Computed values

AgSr2Tl in P21/m, monoclinic | LDA | density of electronic states g(E) within roughly 0.2 eV on either side of the Fermi level 0.857 states/eV per atom
Al2InPSb2 in Cm, monoclinic | PET-OMat-S (machine-learned potential) | formation enthalpy -0.22 eV/atom